{"compound": "polar orthorhombic hafnium dioxide", "space_group": "Pca21", "system": "N_{O}-Sc_{Hf} associate, charge +1, spin 1/2, on the O site with 3 Hf at a mean 2.10 Å, about C1 symmetry, nucleus: O with 1 N at 1.39 Å, 2 Hf at 2.20 to 2.41 Å and 1 Sc at 2.27 Å, 1.39 Å from the atom with the most spin", "method": "r2SCAN on HSE06 geometries", "remark": "the electron may be partly the host's own", "quadrupole coupling eQVzz/h of ¹⁷O [MHz]": -11.3, "net spin on the atom (in its Voronoi cell) [electrons]": 0.123}
{"compound": "alpha-aluminium oxide", "system": "La_{Al}-Cu_{i} associate, charge +3, spin 1, about C1 symmetry, nucleus: O with 4 Al at 1.90 to 2.13 Å and 1 Cu at 1.92 Å, 1.92 Å from the atom with the most spin", "method": "PBEsol on HSE06 geometries", "remark": "the sign means little, as η is near 1", "quadrupole coupling eQVzz/h of ¹⁷O [MHz]": -3.37}